crystal, space group, system, method, remark, result
α-quartz SiO2, P3221, "B on Si's site next to Ge on Si's site, net spin 2 μB at charge +1 and 1 μB at charge 0, in a metastable form at charge 0", HISS, "one vibration describes it poorly; from an extrapolated curve; such barriers missed their lab check, and real ones can be far lower", "classical barrier for hole capture at charge state 0 (configuration-coordinate diagram) 0.31 eV; activation barrier for capture of a hole at charge 0, Marcus model 0.23 eV"
ordered Hf0.5Zr0.5O2, Pc, "Hf vacancy (V(Hf)), overall spin moment 1 μB when the defect charge is -3, 0 μB when it is -4", DFT-HSE06, "one charge is never the lowest (negative U); the carrier changes its orbital on the way; the host also self-traps holes; from an extrapolated curve; such barriers missed their lab check, and real ones can be far lower", classical barrier for hole capture at charge state -4 (configuration-coordinate diagram) 0.01 eV
InGaZnO4 (IGZO), P2/m, "vacancy-Sn pair (V(Ga)–Sn(Ga)), ordered cations, spin moment of 1 μB in the -1 charge state and 0 μB in the -2 charge state", DD-r²SCAN, "one charge is never the lowest (negative U); such barriers missed their lab check, and real ones can be far lower", "classical electron-capture energy barrier from the crossing of the configuration-coordinate curves, initial charge -1 0.11 eV; Marcus barrier height for electron trapping at the defect with charge -1 0.18 eV; activation barrier for capture of a hole at charge -2, Marcus model 0.12 eV"
4H-SiC, P63mc, "Sc on Si's site next to vanadium (V, which isn't a vacancy) on Si's site, on the quasi-cubic site of Si and the quasi-cubic site of Si, net spin 0 μB at charge 0 and 1 μB at charge -1, in a metastable form at charge 0", DFT-HSE06, "such barriers missed their lab check, and real ones can be far lower", "classical electron-capture energy barrier from the crossing of the configuration-coordinate curves, initial charge 0 1.06 eV; Marcus barrier height for electron trapping at the defect with charge 0 1.01 eV; classical barrier for hole capture at charge state -1 (configuration-coordinate diagram) 1.15 eV; activation barrier for capture of a hole at charge -1, Marcus model 1.04 eV"
anatase (titanium dioxide), -, "substitutional Bi on the Ti site (Bi(Ti)), overall spin moment 0 μB when the defect charge is +1, 1 μB when it is 0", DD-r²SCAN, "one charge is never the lowest (negative U); such barriers missed their lab check, and real ones can be far lower", "classical electron-capture energy barrier from the crossing of the configuration-coordinate curves, initial charge +1 0.00 eV; Marcus barrier height for electron trapping at the defect with charge +1 0.00 eV"
argutite (germania), -, "substitutional Ag on the Ge site (Ag(Ge)), overall spin moment 1 μB when the defect charge is 0, 2 μB when it is -1", HISS, "from an extrapolated curve; such barriers missed their lab check, and real ones can be far lower", classical barrier for hole capture at charge state -1 (configuration-coordinate diagram) 0.17 eV
hexagonal lanthana, -, "substitutional Ni on the La site (Ni(La)), overall spin moment 1 μB when the defect charge is -2, 0 μB when it is -3", DFT-r2SCAN, "it has rearranged away from the named sites; the carrier changes its orbital on the way; such barriers missed their lab check, and real ones can be far lower", "classical electron-capture energy barrier from the crossing of the configuration-coordinate curves, initial charge -2 0.06 eV; Marcus barrier height for electron trapping at the defect with charge -2 0.03 eV"
Ge (germanium), -, "C-C pair (C(Ge)–C(Ge)), overall spin moment 1 μB when the defect charge is -1, 0 μB when it is -2", HISS, "the spin is unsure; the pair isn't bound at some charges; such barriers missed their lab check, and real ones can be far lower", "classical electron-capture energy barrier from the crossing of the configuration-coordinate curves, initial charge -1 0.00 eV; Marcus barrier height for electron trapping at the defect with charge -1 0.00 eV; activation barrier for capture of a hole at charge -2, Marcus model 0.75 eV"